First-principles data

clean Cu(111), inhibitor layer of trimethoxy(phenyl)silane (bound by SiPh(OMe)3 → SiC9H13O3* + ½ H2), A = 1.48 nm², θ = 0.7 molecules nm⁻² by r2SCAN+rVV10 (remark: this layer may not form) -> vdW surface coverage fraction 0.42, maximum pinhole diameter 6.0 angstrom, mean h_top of the molecules, measured from the surface 6.4 angstrom
BaPdAs2 [Cmcm], r2SCAN-optimized geometry with lattice parameters c < a < b by DFT-PBEsol -> Sharvin conductance per unit area through the (111) plane 0.381 ×10¹⁵ S/m²
Ce-substituted Pca2₁ HfO2, 6.25% of cation sites, (111) film, +1% biaxial strain, one Hf30Ce2O64 SQS, lowest-barrier unconstrained switching path found, 32 f.u. by DFT-r2SCAN (remark: not checked against measurements) -> barrier height for polarization switching 63.8 meV per formula unit
hydroxylated monoclinic HfO2(-111), with 2.3 terminal OH and 2.3 bridging OH per nm², O atom (bonded to C and Si) of intact adsorbed SiPh(OMe)3, coverage 0.76 per nm² by HSE06 ΔSCF on r2SCAN+rVV10 geometries (remark: its lab check passed, but had no case like this) -> binding energy Eb of the oxygen 1s level with respect to the vacuum level of the surface without adsorbates (calibrated to one measured line) 536.47 eV, binding energy offset of the oxygen 1s photoemission peak from the substrate's own peak 1.27 eV
gas-phase reaction GeCl3(OtBu) → GeCl3(OH) + Me2C=CH2 by ωB97M-V//PBE0-D3(BJ) (remark: not checked against measurements) -> one-step enthalpic barrier at 298 K 197.4 kJ mol⁻¹, GTS − G_reactants at 298 K and 1 bar, single step 192 kJ mol⁻¹, GTS − G_reactants at 500 K and 1 bar, single step 189 kJ mol⁻¹, GTS − G_reactants at 700 K and 1 bar, single step 187 kJ mol⁻¹
HCOO adsorbed on Rh(111) by r2SCAN+rVV10//rev-vdW-DF2 (remark: the same calculation in rev-vdW-DF2 missed its lab check; the slab's lower magnetic state isn't used) -> formation energy relative to H2O(g), CH4(g) and H2(g) 1.17 eV
polar Pca2₁ orthorhombic ZrO2, (111)-oriented film, -3% biaxial strain by HSE06 on r2SCAN+rVV10 geometries (remark: not checked against measurements) -> calculated electronic band gap 5.58 eV
wz-Al0.67Sc0.33N with a cation-site Ga concentration of 16.7%, (0001) film, biaxial strain ε = +2%, one quasi-random cation arrangement in an Al24Sc16Ga8N48 cell by r2SCAN+rVV10 (remark: not checked against measurements) -> a-axis length 3.335 angstrom, lattice parameter c 4.918 angstrom